- surface-hydroxylated bixbyite-structured In2O3(111) bearing 3.4 bridge-bonded OH per nm², O atom (in HO2; bonded to O, and to 2 In of the surface) of the adsorbed product of the step OH* + H2O2 → OOH* + H2O, at a coverage of 0.56/nm²: r²SCAN ΔSCF on r²SCAN+rVV10 geometries (remark: the product may have lower forms) O 1s BE shift from the substrate line (initial-state part only) 1.70 eV
- silanol-terminated SiO2 (α-cristobalite, (101) face) with 4.9 single ≡Si–OH sites per nm², O atom (in C2H6O2Sb; bonded to C and Sb; accepting an H bond from O) of the adsorbed product of the step O-Sb(OEt)2* + H2O → O-Sb(OH)(OEt)* + EtOH (earlier: Sb(OEt)3 binds at O-H and loses OEt as EtOH), at a coverage of 0.61/nm²: r²SCAN ΔSCF on r²SCAN+rVV10 geometries (remark: its lab check passed, but had no case like this; the product may have lower forms) O 1s BE shift from the substrate line (initial-state part only) 0.32 eV
- hydroxylated h-La2O3(0001) with 10.0 OH nm⁻², O atom (in C2H3O2; bonded to C, and to 2 La of the surface; accepting an H bond from O) of the adsorbed product of the step OH* + AcOH → OAc* + H2O, at a coverage of 0.83/nm²: r²SCAN ΔSCF on r²SCAN+rVV10 geometries (remark: not checked against measurements; one of several forms of this termination; the surface is metastable, as it has a lower form; the product may have lower forms) ΔBE_initial(O 1s) vs. O bonded to C in AcOH(g) -0.64 eV